DFT results

* a-In–Ga–Zn–O with cation ratio In:Ga:Zn = 3:1:2, O atom (bonded to 1 In and 2 Zn at 1.87 to 2.00 Å), quenched structure 5, no defects: HSE06 on r2SCAN geometries (remark: such values missed their lab check; a learned potential made the glass) nuclear quadrupole coupling constant C_Q of ¹⁷O 4.21 MHz
* amorphous indium zinc oxide with an atomic In:Zn ratio of 5:1, O atom (bonded to 3 In and 1 Zn; 3.12 Å from the defect) at an O vacancy (charge 0; the missing O was bonded to 3 In; nearest metals In at 1.9 Å, In at 2.5 Å, In at 2.5 Å, In at 3.1 Å and In at 3.3 Å): LAK on r2SCAN geometries (remark: such values missed their lab check; a learned potential made the glass; it may ionize in a larger cell) nuclear quadrupole coupling constant C_Q of ¹⁷O 1.16 MHz
* amorphous gallium zinc oxide with an atomic Ga:Zn ratio of 1:2, O atom (of a hydroxyl; neighbours Zn at 2.00 Å (which has 4 O), Zn at 2.06 Å (4 O), Zn at 2.08 Å (4 O); H at 0.970 Å; 0.97 Å from the defect) at interstitial H (charge -1; as a hydroxyl; nearest metals Zn at 2.4 Å, Ga at 2.5 Å, Zn at 2.5 Å, Zn at 2.5 Å and Ga at 3.0 Å): r2SCAN (remark: such values missed their lab check; a learned potential made the glass; metals trap two of the electrons, and in HSE06 such forms are almost never as stable as charge +1) nuclear quadrupole coupling constant C_Q of ¹⁷O -6.28 MHz, quadrupole asymmetry parameter η 0.33
* a-In–Ga–Zn–O with cation ratio In:Ga:Zn = 1:4:1, O atom (bonded to 1 In and 2 Ga; 3.27 Å from the defect) at an O vacancy holding two H (charge +2; as one H on metal and a hydroxyl; the missing O was bonded to 1 In and 2 Ga; nearest metals Ga at 1.6 Å, Ga at 2.0 Å, In at 2.6 Å, Ga at 3.2 Å and Ga at 3.3 Å): r2SCAN (remark: such values missed their lab check; a learned potential made the glass) nuclear quadrupole coupling constant C_Q of ¹⁷O 4.93 MHz, quadrupole asymmetry parameter η 0.76
* amorphous In-Ga oxide (In:Ga = 1:5), O atom (bonded to 2 In and 1 Ga; to 2 In and 2 Ga without the defect; 2.89 Å from the defect) at interstitial H (charge +1; as a hydroxyl; nearest metals Ga at 2.4 Å, Ga at 2.5 Å, In at 2.7 Å, Ga at 2.8 Å and Ga at 3.0 Å): r2SCAN (remark: such values missed their lab check; a learned potential made the glass) nuclear quadrupole coupling constant C_Q of ¹⁷O 4.01 MHz, quadrupole asymmetry parameter η 0.30
* amorphous InGaZnO₄, O atom (bonded to 1 In, 1 Ga and 1 Zn; 3.56 Å from the defect) at interstitial H (charge +1; as a hydroxyl; nearest metals Zn at 2.5 Å, Zn at 2.5 Å, In at 2.6 Å, In at 2.8 Å and In at 3.1 Å): HSE06 on r2SCAN geometries (remark: such values missed their lab check; a learned potential made the glass; includes a lasting rearrangement of the glass) nuclear quadrupole coupling constant C_Q of ¹⁷O 5.17 MHz
* a-In–Ga–Zn–O with cation ratio In:Ga:Zn = 5:1:3, O atom (bonded to 4 In; to 3 In without the defect; 2.95 Å from the defect) at interstitial H (charge -1; as a hydroxyl; nearest metals In at 2.4 Å, In at 2.6 Å, In at 2.6 Å, Ga at 2.7 Å and In at 3.0 Å): r2SCAN (remark: such values missed their lab check; a learned potential made the glass; the structure isn't a minimum in HSE06; it may ionize in a larger cell; metals trap two of the electrons, and in HSE06 such forms are almost never as stable as charge +1) nuclear quadrupole coupling constant C_Q of ¹⁷O 3.09 MHz, quadrupole asymmetry parameter η 0.59
* amorphous In-Ga-Zn oxide (In:Ga:Zn = 1:1:4), O atom (bonded to 2 Ga and 1 Zn at 1.84 to 2.02 Å), defect-free, quenched sample 4: HSE06 on r2SCAN geometries (remark: such values missed their lab check; a learned potential made the glass) nuclear quadrupole coupling constant C_Q of ¹⁷O 3.88 MHz
* amorphous Ga2O3, O atom (bonded to 4 Ga; 2.87 Å from the defect) at an O vacancy holding one H (charge +1; as H on metal; the missing O was bonded to 3 Ga; nearest metals Ga at 1.7 Å, Ga at 1.9 Å, Ga at 2.5 Å, Ga at 3.1 Å and Ga at 3.5 Å): LAK on r2SCAN geometries (remark: such values missed their lab check; a learned potential made the glass) nuclear quadrupole coupling constant C_Q of ¹⁷O -1.75 MHz
* a-In–Ga–Zn–O with cation ratio In:Ga:Zn = 2:2:1, O atom (bonded to 1 In, 2 Ga and 1 Zn; to 1 In and 2 Ga without the defect; 3.22 Å from the defect) at interstitial H (charge +1; as a hydroxyl; nearest metals Ga at 2.2 Å, Ga at 2.5 Å, Ga at 2.7 Å, In at 2.8 Å and Ga at 3.3 Å): LAK on r2SCAN geometries (remark: such values missed their lab check; a learned potential made the glass) nuclear quadrupole coupling constant C_Q of ¹⁷O 3.22 MHz
* amorphous gallium zinc oxide with an atomic Ga:Zn ratio of 1:5, O atom (bonded to 4 Zn; 2.77 Å from the defect) at an O vacancy holding one H (charge +1; as H on metal; the missing O was bonded to 1 Ga and 2 Zn; nearest metals Ga at 1.9 Å, Zn at 2.0 Å, Zn at 2.6 Å, Zn at 2.8 Å and Zn at 2.9 Å): HSE06 on r2SCAN geometries (remark: such values missed their lab check; a learned potential made the glass; includes a lasting rearrangement of the glass) nuclear quadrupole coupling constant C_Q of ¹⁷O -2.11 MHz
* a-In–Ga–Zn–O with cation ratio In:Ga:Zn = 4:2:3, O atom (bonded to 3 In and 1 Zn; 3.44 Å from the defect) at interstitial H (charge -1; as a hydroxyl; nearest metals Zn at 2.6 Å, In at 2.6 Å, In at 2.7 Å, Ga at 2.8 Å and Ga at 3.1 Å): HSE06 on r2SCAN geometries (remark: such values missed their lab check; a learned potential made the glass; it may ionize in a larger cell; metals trap two of the electrons, and in HSE06 such forms are almost never as stable as charge +1) nuclear quadrupole coupling constant C_Q of ¹⁷O 4.25 MHz